At the HSEsol level, Mg$_{Si}$–Sn$_{Si}$ in alpha-quartz silica (in its lowest form at each charge) (remark: not checked against measurements) shows a relaxation volume at charge -1, Fermi level at the top of the valence band of 15.4 Å^3 and a relaxation volume for q = -1, E$_F$ at the CBM of -1.2 Å^3.
According to r2SCAN meta-GGA, an O atom (bonded to 4 Zn; 3.73 Å from the defect) at interstitial H (charge -1; as H on metal; nearest metals In at 1.8 Å, Zn at 2.7 Å, In at 2.8 Å, Zn at 2.9 Å and Zn at 2.9 Å) in amorphous In-Zn-O with In:Zn = 1:5 (remark: such values missed their lab check; a learned potential made the glass; usually not the lowest form at this charge; includes a lasting rearrangement of the glass) has a C_Q(¹⁷O) of 2.17 MHz and an EFG asymmetry parameter η of 0.71.
According to r2SCAN+rVV10, a free-standing (001) film of 6 cation layers cut from polar orthorhombic (Pca21) HfO2 (polar axis c, 1×2 cell, with 2 × (OH⁻ added on the positive face and H⁺ added on the negative face), doped with 2 N for O and 1 O vacancy per 52 Å² cell, dopants in the middle layers) (remark: not checked against measurements; the doped film is only metastable; sensitive to the arrangement of H; the k-mesh can miss a band edge) has an ionization energy (IE) of the surface toward which the polarization points of 5.70 eV, an ionization potential of the negatively polarized surface of 4.93 eV, an E$_{ea}$ (positively polarised face) of 2.31 eV, an E$_{ea}$ (negatively polarised face) of 1.54 eV and a computed VBM–CBM gap (counting any surface states) of 3.4 eV.
At the PBEsol on r2SCAN geometries level, one impact of a neutral 15 eV Ar atom on bare MgO(100) surface (incident along the normal, aimed at a point 0.1 Å from the highest atom, which is O, on a line that passes 0.09 Å from O at the top and 0.10 Å from Mg 2.1 Å below the top, slab at 0 K, at the moment of the greatest force on the projectile) (remark: not checked against measurements; one trajectory, not a mean) shows a potential energy change ΔE$_{pot}$ from the resting slab and far-off projectile of 5.75 eV.
According to rev-vdW-DF2, the band of the symmetric C-H stretch of CH3 bonded to Ga (2 modes per cell) at the reacting site after the step GaMe3 → GaMe2* + Me* on bare Ir(111) (1.0 nm² cell) (remark: such values missed their lab check in r2SCAN+rVV10; the product may have lower forms) has an intensity-weighted harmonic frequency ΣI_iω_i/ΣI_i of 2927 1/cm.
At the rev-vdW-DF2 level, the band of the symmetric C-H stretch of CH3 bonded to Si (2 modes per cell) at the reacting site before the step O-H* + O-SiMe2(NMe2)* → (O)2SiMe2* + HNMe2 (earlier: SiMe2(NMe2)2 binds at O-H and loses NMe2 as HNMe2) on amorphous InGaZnO$_4$ with 6.9 OH/nm² (1.2 nm² cell) (remark: not checked against measurements; one small patch, and a learned potential made the glass) shows an integrated IR absorption intensity per cell, polarised along the surface normal of 2.1 km/mol.
According to HSE06 hybrid DFT, Sb on B's site beside an adatom of H in free-standing monolayer h-BN (remark: such sites, shapes and spins missed their lab check) has a Bader (QTAIM) charge of the Sb atom, q = -1 of 0.48 e, a d(H–N) to the nearest neighbour at q = -1 of 1.01 angstrom and a Bader (QTAIM) charge of the H atom, q = -1 of 0.43 e.
At the HSE06 hybrid DFT level, C$_{O}$–W$_{In}$ in c-indium(III) oxide (in its lowest form at each charge) (remark: not checked against measurements) shows a trap level E$_t$ − E$_v$ (+1/+3) of 1.81 eV.